Calculated properties

harmonic transition-state theory on optB88-vdW//rev-vdW-DF2 gives the reaction CH₃CH₂I* → CH₂CH₂I* + H* on Ru(0001) precovered with 1.3 DMPD per nm² (1.59 nm² cell, dmpd: 2,4-dimethylpentadienyl) (remark: the same calculation in rev-vdW-DF2 missed its lab check on clean surfaces' barriers; the saddle is mainly another motion than the bond's breaking; may be too fast, as any rise to the separated fragments isn't counted; a reactant or product has no intact minimum; further bonds break past the saddle) a log10(kf/s⁻¹) at 200 °C of 11.3, a log10(kf/s⁻¹) at 300 °C of 11.6 and a log10(kf/s⁻¹) at 400 °C of 11.8.

harmonic transition-state theory on RPBE//rev-vdW-DF2 predicts that the reaction Ir(C2H4)2(Cp)* → Ir(C2H4)(Cp)* + C2H4* on Ir(211) precovered with 1.6 (Cp) per nm² (surface cell area 1.82 nm²) (remark: an adsorbate's ring lies on the surface, and has nearly left its metal; may be too fast, as any rise to the separated fragments isn't counted; the reactant is unbound in this method, so this means little) has a log10(kf/s⁻¹) at 200 °C of 7.8, a log10(kf/s⁻¹) at 300 °C of 8.8 and a log10(kf/s⁻¹) at 400 °C of 9.5.

harmonic transition-state theory on RPBE//rev-vdW-DF2 predicts that the reaction RuO2* → RuO* + O* on Al/Ru-terminated RuAl(110) has a log10(kf/s⁻¹) at 200 °C of 11.7, a log10(kf/s⁻¹) at 300 °C of 12.0, a log10(kf/s⁻¹) at 400 °C of 12.1, a log10 of the backward rate constant in site⁻¹ s⁻¹ at 300 °C and unit coverages of 6.4 and a log10 of the reactive uptake coefficient per gas-surface collision at T = 300 °C of 0.0.

harmonic transition-state theory on r2SCAN+rVV10//rev-vdW-DF2 gives CHNH* dissociating to CNH* + H* on Al/Cu-terminated η2-CuAl(001) (b < c < a) (remark: the same calculation in rev-vdW-DF2 missed its lab check on barriers) a log10(kf/s⁻¹) at 200 °C of -3.5, a log10(kf/s⁻¹) at 300 °C of -0.6, a log10(kf/s⁻¹) at 400 °C of 1.5 and a log10 of the backward rate constant in site⁻¹ s⁻¹ at 300 °C and unit coverages of 9.5.

harmonic transition-state theory on r2SCAN+rVV10//rev-vdW-DF2 gives CHCHCCHCHCHO* → CHCHCCHCHCO* + H* on Rh(100) (remark: the same calculation in rev-vdW-DF2 missed its lab check on barriers) a log10(kf/s⁻¹) at 200 °C of 11.4, a log10(kf/s⁻¹) at 300 °C of 11.7, a log10(kf/s⁻¹) at 400 °C of 12.0 and a log10 of the backward rate constant in site⁻¹ s⁻¹ at 300 °C and unit coverages of 6.6.

harmonic transition-state theory on r2SCAN+rVV10//rev-vdW-DF2 gives the reaction Mo((CH3)3CN)2(N(CH3)2)2* → Mo((CH3)3CN)2(CH3NCH2)(N(CH3)2)* + H* on Mo(321) precovered with 1.8 (CH3)3CN per nm² (surface cell area 1.67 nm²) (remark: the same calculation in rev-vdW-DF2 missed its lab check on clean surfaces' barriers; it may split as it lands; may be too fast, as any rise to the separated fragments isn't counted) a log10(kf/s⁻¹) at 200 °C of 10.1, a log10(kf/s⁻¹) at 300 °C of 10.4 and a log10(kf/s⁻¹) at 400 °C of 10.7.

harmonic transition-state theory on RPBE//rev-vdW-DF2 gives the reaction H₂* + Cl* → HCl* + H* on Hf/N-terminated HfN(100) (remark: freeing the products takes more than this barrier; the path's real top is probably higher; probably too high; only an estimate, as no saddle converged; a reactant or product has no intact minimum) a log10 of the forward rate constant in site⁻¹ s⁻¹ at 200 °C and unit coverages of -7.1, a log10 of the forward rate constant in site⁻¹ s⁻¹ at 300 °C and unit coverages of -3.7 and a log10 of the forward rate constant in site⁻¹ s⁻¹ at 400 °C and unit coverages of -1.2.

harmonic transition-state theory on r2SCAN+rVV10//rev-vdW-DF2 predicts that MoBr₄* + SiCl₃* → MoBr₃* + SiBrCl₃* on the Si-terminated hexagonal MoSi₂(101̄1) surface (remark: the same calculation in rev-vdW-DF2 missed its lab check on barriers; the surface itself rearranges) has a log10 of the forward rate constant in site⁻¹ s⁻¹ at 200 °C and unit coverages of -8.3, a log10 of the forward rate constant in site⁻¹ s⁻¹ at 300 °C and unit coverages of -4.7, a log10 of the forward rate constant in site⁻¹ s⁻¹ at 400 °C and unit coverages of -2.1 and a log10 of the backward rate constant in site⁻¹ s⁻¹ at 300 °C and unit coverages of -1.4.